First-principles data

r2SCAN+rVV10 predicts that cubic PbSe(100) on a tetragonal MgSiAs2(001) substrate, coincidence cell 2 has a work of separation of 0.436 J/m2, a shortest distance across the interface of 2.59 Å and an interfacial dipole of -0.895 eV.